Simulation summary

Compound & Symmetry & Theory & Remark & Mixing enthalpy with respect to R-3c Ni$_2$O$_3$ and R-3c Co$_2$O$_3$ [meV atom⁻¹] \\
\hline
Co3 Ni1 O6 & R3, no. 146 & PBEsol & doubtful: it includes the strain energy of another functional's geometry & 5.225 \\